First-principles data

Task: estimate the r2SCAN+D3(BJ) result for GeTe2 in P21/c (at 1.5 GPa).
Answer: frequency of the lowest Γ-point optical mode (negative values denote imaginary frequencies) 30.55 cm-1

Task: estimate the r²SCAN result for Rb3Al2GaBi3H3 in R3 (uniaxial [1-100] strain of +3%, laterally clamped) (remark: without LO-TO splitting).
Answer: highest phonon wavenumber at q = 0 (without LO–TO splitting) 1605 cm-1

Task: estimate the GGA-PBEsol result for Si3CO8 in C2.
Answer: bulk modulus 58 GPa

Q: What does GGA-PBEsol give for Co2NiCu3Sn6 in R-3?
A: The heat of formation is -0.11 eV per atom.

In experiments on WSi2 (I4/mmm), the density is 9.8 g/cm³.
Q: What does r²SCAN give for WSi2 in Fddd?
A: The unit-cell edge length a is 4.553 angstrom, the lattice parameter b is 7.874 angstrom, the c lattice constant is 8.941 angstrom, the mass density is 9.948 g/cm^3, the average distance from each atom to its closest neighbor is 2.588 angstrom and the avg. distance from W to its 10 NNs is 2.615 angstrom.

Q: What does r2SCAN+rVV10+SOC give for Ra2SrCaBr8 in C2/m (+3% uniaxial deformation along [010])?
A: The volume is 35.9 Å3/atom.

Q: What does r²SCAN give for Cu2ZrTe3 in C2/m (at 8 GPa) (remark: without LO-TO splitting)?
A: The highest phonon wavenumber at q = 0 (without LO–TO splitting) is 261 cm-1.

Q: What does HSE give for Ga2AlN2As in Cm (remark: doubtful)?
A: The calculated band gap is 0.33 eV.

Q: What does HSE give for SrCdSi in P63/mmc (on the lattice of SrAgSi)?
A: The N(E) within ~0.2 eV of EF is 0.234 states/eV per atom.

Task: estimate the OFR2 result for ZrCu2Ge2 in I4/mmm.
Answer: heat of formation -0.31 eV per atom

Q: What does MS-PBEl give for Fe5Ga in Cmmm (under biaxial strain of +1.6% in the (001) plane, other dimensions fixed)?
A: The N(E) within ~0.2 eV of EF is 0.587 states/eV per atom, the spin polarization ratio near the Fermi energy is -22.85 % and the highest spin moment of any atom is 2.651 μ_B.

Task: estimate the GGA-PBEsol result for K3Au2I in P4/mmm.
Answer: frequency of the lowest Γ-point optical mode (negative values denote imaginary frequencies) 25.66 cm-1

Task: estimate the GGA-PBEsol result for Cd3ZnO4 in P-43m (-1% biaxial strain in the (110) plane).
Answer: strain energy 1.111 meV atom⁻¹ and ⟨σ∥⟩ (tension positive) -1.185 GPa

Q: What does CHGNet 0.3.0 (machine-learned potential) give for RbY2InS4 in P-6m2?
A: The volume is 27.0 Å3/atom.

Q: What does SevenNet-0 (machine-learned potential) give for WAu5 in R32?
A: The heat of formation is 0.32 eV per atom.

Q: What does GGA-PBEsol give for HgAuBi2As2 in Pm (remark: without LO-TO splitting)?
A: The highest phonon wavenumber at q = 0 (without LO–TO splitting) is 148 cm-1.

Task: estimate the r²SCAN result for Pd4Te3Se5 in P3m1.
Answer: N(E) within ~0.4 eV of EF 0.408 states/eV per atom, maximum zone-centre vibrational frequency of the computational cell 208.7 cm-1 and formation energy referenced to the P-3m1 phases of PdTe2 and PdSe2 2.139 meV atom⁻¹

Q: What does HSE give for Mn2InGe in I4mm (remark: doubtful: it relaxed to a cell whose proportions differ from the given one's by over 8%)?
A: The calculated band gap is 0.00 eV.

Q: What does r²SCAN give for PbRuTeO6 in P312 (+2% (0001) biaxial strain)?
A: The frequency of the lowest Γ-point optical mode (negative values denote imaginary frequencies) is 69.28 cm-1.

Q: What does SOGGA give for ZrTiClF5 in I4mm (remark: not the ground state; doubtful: it includes the strain energy of another functional's geometry)?
A: The heat of formation is -3.02 eV per atom.

Q: What does HSE06+D3 give for CaAgSCl in R-3m (on the lattice of CaAgSeCl)?
A: The average distance from each atom to its closest neighbor is 2.723 angstrom and the mean distance between the sulfur site and the 7 closest atoms is 2.769 angstrom.

Task: estimate the r²SCAN result for V5FeRu2 in Cmmm (remark: doubtful: the cells may be in different spin or electronic states, so their differences needn't come from the stated change).
Answer: formation energy referenced to the Cmmm phases of V5Ru3 and V5Fe3 37.81 meV atom⁻¹

Task: estimate the PET-OMAD-S (machine-learned potential) result for NbWMo2 in P4/mmm.
Answer: volume 15.9 Å3/atom

Task: estimate the GGA-PBEsol result for BaSiSe3 in C2/m.
Answer: frequency of the lowest Γ-point optical mode (negative values denote imaginary frequencies) 33.72 cm-1, mean electronic dielectric constant ε∞ 6.492 and mean long-wavelength refractive index 2.548